First-principles data

With WC, we obtain for SbO2 (Fm-3m) a DOS within ~0.2 eV of E$_{F}$ of 0.481 states/eV per atom and a mean Fermi speed of 3.792 10⁵ m/s.
Calculations on NiCo$_{2}$Rh (Pmm2, #25) with r²SCAN yield a DOS within ~0.2 eV of E$_{F}$ of 0.765 states/eV per atom, a mean Fermi speed of 3.248 10⁵ m/s, an electron spin polarization in an energy window around E$_{F}$ of -57.93 % and a largest local spin magnetic moment μ$_{spin}$ of 2.031 μ_B.
Calculations on SrN$_{2}$ (I4/mmm, #139) with LDA yield a DOS within ~0.2 eV of E$_{F}$ of 0.519 states/eV per atom and a mean Fermi speed of 5.033 10⁵ m/s.
With PBEsol, we obtain for NiPtCo (P3m1, #156) a DOS within ~0.2 eV of E$_{F}$ of 1.174 states/eV per atom, a mean Fermi speed of 3.270 10⁵ m/s, an electron spin polarization in an energy window around E$_{F}$ of -70.28 % and a largest local spin magnetic moment μ$_{spin}$ of 1.820 μ_B.
With TPSS, we obtain for ordered Hf$_{0.25}$Ti$_{0.75}$C (C2/m, #12) a DOS within ~0.2 eV of E$_{F}$ of 0.145 states/eV per atom.
Calculations on Ag$_{3}$Au (Pmmn, #59) (uniaxial [010] strain of +1.2%) with PBEsol yield a DOS within ~0.2 eV of E$_{F}$ of 0.239 states/eV per atom and a σ$_{uniaxial}$ (tensile > 0) of 1.647 GPa.
With PBEsol, we obtain for Sn5Ge4Si (Cm) (+2% uniaxial strain along [010]) a DOS within ~0.2 eV of E$_{F}$ of 0.082 states/eV per atom, an elastic strain energy of 2.408 meV/atom and a σ$_{uniaxial}$ (tensile > 0) of 1.441 GPa.
With SCAN, we obtain for ordered Ta$_{0.5}$Nb$_{0.5}$Co$_{3}$ (P4/mmm, #123) a DOS within ~0.2 eV of E$_{F}$ of 0.625 states/eV per atom.
Calculations on ordered Ta$_{0.5}$Nb$_{0.5}$P (R$\bar{3}$m, #166) with optB86b-vdW yield a DOS within ~0.2 eV of E$_{F}$ of 0.748 states/eV per atom.
Calculations on Ba$_{2}$SbTaO$_{6}$ (P4/mmm, #123) with PW91 yield a DOS within ~0.2 eV of E$_{F}$ of 0.097 states/eV per atom.
Calculations on ZnAgMgGe (F$\bar{4}$3m, #216) with PBE yield a DOS within ~0.2 eV of E$_{F}$ of 0.454 states/eV per atom and a mean Fermi speed of 9.924 10⁵ m/s.
Calculations on SnGaCo$_{4}$Mn$_{2}$ (R$\bar{3}$m, #166) with PBE yield a DOS within ~0.2 eV of E$_{F}$ of 0.435 states/eV per atom, an electron spin polarization in an energy window around E$_{F}$ of 75.74 % and a largest local spin magnetic moment μ$_{spin}$ of 2.889 μ_B.
With PBE, we obtain for a two-dimensional crystal of TaS$_{2}$ a DOS within ~0.2 eV of E$_{F}$ of 0.510 states/eV per atom.
Calculations on 1T-TiSe$_{2}$ (3 GPa) with rSCAN yield a DOS within ~0.2 eV of E$_{F}$ of 0.256 states/eV per atom and a mean Fermi speed of 3.748 10⁵ m/s.
Calculations on TaW6Mo (R-3m) with PBEsol yield a DOS within ~0.2 eV of E$_{F}$ of 0.393 states/eV per atom.
Calculations on Ni$_{2}$AuPtSi$_{4}$ (Pm, #6) with revPBE yield a DOS within ~0.2 eV of E$_{F}$ of 0.410 states/eV per atom.
Calculations on HfTiCrN$_{3}$ (Imm2, #44) ((001) plane strained biaxially by +1%) with PBEsol yield a DOS within ~0.2 eV of E$_{F}$ of 0.354 states/eV per atom, an electron spin polarization in an energy window around E$_{F}$ of -19.25 %, a largest local spin magnetic moment μ$_{spin}$ of 1.983 μ_B, an elastic strain energy of 2.911 meV/atom and an average in-plane stress (tensile positive) of 5.042 GPa.
Calculations on TaW2Mo2 (Cm) (+1.12% shear strain between [010] and [100]) with PBEsol yield a DOS within ~0.2 eV of E$_{F}$ of 0.422 states/eV per atom, an elastic strain energy of 0.747 meV/atom and a τ of 1.319 GPa.
Calculations on MnS (F$\bar{4}$3m, #216) (2 GPa) with LDA yield a DOS within ~0.2 eV of E$_{F}$ of 0.839 states/eV per atom, a mean Fermi speed of 3.662 10⁵ m/s, an electron spin polarization in an energy window around E$_{F}$ of -8.45 % and a largest local spin magnetic moment μ$_{spin}$ of 3.929 μ_B. Measurements on MnS (β, zinc blende, F-43m) at ambient pressure find an ordered moment of 5 μB (for Mn).
With r²SCAN, we obtain for TaHfC$_{2}$ (P4/mmm, #123) a DOS within ~0.2 eV of E$_{F}$ of 0.252 states/eV per atom.
Calculations on a two-dimensional crystal of GeGa$_{2}$Te$_{4}$ (in the unit cell of GeSb$_{2}$Te$_{4}$) with PBE yield a DOS within ~0.2 eV of E$_{F}$ of 0.354 states/eV per atom.
With PBEsol, we obtain for CoMn$_{3}$ (P4/mmm, #123) (remark: doubtful) a DOS within ~0.2 eV of E$_{F}$ of 1.092 states/eV per atom, a mean Fermi speed of 2.130 10⁵ m/s, an electron spin polarization in an energy window around E$_{F}$ of 70.73 % and a largest local spin magnetic moment μ$_{spin}$ of 2.562 μ_B.
Calculations on rutile RuO$_{2}$ (+1% axial strain along [001] at fixed cross-section) with PBE yield a DOS within ~0.2 eV of E$_{F}$ of 0.546 states/eV per atom.
With r²SCAN, we obtain for IrTe2 (C2/m) (+1% biaxial strain in the (001) plane) a DOS within ~0.2 eV of E$_{F}$ of 0.191 states/eV per atom, an elastic strain energy of 2.993 meV/atom and an average in-plane stress (tensile positive) of 1.980 GPa.